- the aqueous equilibrium [ScCl(H2O)7]²⁺ ⇌ [ScCl(OH)(H2O)4]⁺ + 2 H2O + H⁺: ωB97M-V/SMD//B3LYP-D4 with 12 explicit outer waters (remark: this method missed its lab check; the method's mean absolute error on like measurements is 1.6 log units) dissociation constant (pKa, 25 °C) 2.3, standard reaction Gibbs energy at 25 °C 13.4 kJ/mol
- low-density amorphous InGaZnO₄ (5.24 g/cm³), O atom (bonded to 1 In and 2 Ga at 1.86 to 2.12 Å), pristine structure from quench run 8: LAK on r2SCAN geometries (remark: such values missed their lab check; a learned potential made the glass) oxygen-17 quadrupolar coupling C_Q 4.85 MHz
- an isolated pair of neutral Cr and La atoms, lowest electronic state found, the interaction energy over the bare nuclei's repulsion: scalar-relativistic r2SCAN (remark: not checked against measurements) Coulomb screening function at an internuclear distance of 0.3 Å 0.128, Coulomb screening function at an internuclear distance of 0.35 Å 0.101, Coulomb screening function at an internuclear distance of 0.4 Å 0.0807, Coulomb screening function at an internuclear distance of 0.45 Å 0.0649, Coulomb screening function at an internuclear distance of 0.5 Å 0.0516, Coulomb screening function at an internuclear distance of 0.6 Å 0.0332
- O vacancy plus 2 extra F atoms near the interface between (001)-oriented bixbyite In₂O₃ and an amorphous Al₂O₃ overlayer, at a depth of 5.2 Å in amorphous Al₂O₃ from interface 1: HSE06 (remark: one site in one model; a nearby site is lower; a lower state of another sort isn't counted; a lower structure may be missing; not checked against measurements) binding energy (positive if bound) relative to 2 separate atoms of interstitial F 5.2 Å into the amorphous Al2O3 (Fermi level at the VBM of bixbyite In2O3) 0.71 eV, binding energy (positive if bound) relative to 2 separate atoms of interstitial F 5.2 Å into the amorphous Al2O3 (Fermi level at mid-gap of bixbyite In2O3) 3.41 eV